Q: What does a collision-limit estimate on ωB97M(2)//PBE0-D3(BJ) give for the gas-phase reaction Ag(nacnac) → Ag + nacnac (nacnac: N,N'-dimethyl-2,4-pentanediiminato) (remark: not checked against measurements)?
A: The log10 of an upper bound on the high-pressure rate constant in s⁻¹ (200 °C) is -7.3, the log10 of an upper bound on the high-pressure rate constant in s⁻¹ (300 °C) is -2.9 and the log10 of an upper bound on the high-pressure rate constant in s⁻¹ (400 °C) is 0.1.

Q: What does a collision-limit estimate on CCSD(T)//PBE0-D3(BJ) give for the gas-phase reaction SbEt3 → SbEt2 + Et (remark: not checked against measurements)?
A: The log10 of an upper bound on the high-pressure rate constant in s⁻¹ (200 °C) is -5.9, the log10 of an upper bound on the high-pressure rate constant in s⁻¹ (300 °C) is -1.4 and the log10 of an upper bound on the high-pressure rate constant in s⁻¹ (400 °C) is 1.8.

Task: estimate the a collision-limit estimate on ωB97M(2)//PBE0-D3(BJ) result for the gas-phase reaction NH2Br → NH2 + Br (remark: not checked against measurements).
Answer: log10 of an upper bound on the high-pressure rate constant in s⁻¹ (200 °C) -7.5, log10 of an upper bound on the high-pressure rate constant in s⁻¹ (300 °C) -3.4 and log10 of an upper bound on the high-pressure rate constant in s⁻¹ (400 °C) -0.4

Task: estimate the a collision-limit estimate on ωB97M-V//PBE0-D3(BJ) result for the gas-phase reaction Ba(triaz)2 → Ba(triaz) + triaz (triaz: 1,3-diisopropyltriazenido) (remark: not checked against measurements).
Answer: log10 of an upper bound on the high-pressure rate constant in s⁻¹ (200 °C) -22.8, log10 of an upper bound on the high-pressure rate constant in s⁻¹ (300 °C) -15.0 and log10 of an upper bound on the high-pressure rate constant in s⁻¹ (400 °C) -9.5